DFT results

## full-Heusler TiCo2Sn, +3% (110) biaxial strain
LDA results
remark: doubtful
energy relative to the unstrained cell: 20.54 meV/atom
mean in-plane stress, positive in tension: 7.520 GPa